With r2SCAN+rVV10, we obtain for orthorhombic RbYBeTe3 (No. 63) a formation energy per atom of -1.22 eV atom⁻¹. Calculations on rhombohedral SrCu3 (No. 166) with DFT-r2SCAN yield a formation energy per atom of -0.06 eV atom⁻¹. With DFT-r2SCAN, we obtain for Rb5TcO4F2 (Amm2) a formation energy per atom of -2.08 eV atom⁻¹. With DFT-r2SCAN, we obtain for Pu2RuPb (P4/mmm) a formation energy per atom of -0.34 eV atom⁻¹.